tetragonal NbVAu2 (P4/mmm, tetragonal), +1.5% (110) biaxial strain
functional: HSE03
remark: without LO-TO splitting
highest optical phonon frequency at Γ: 199 cm⁻¹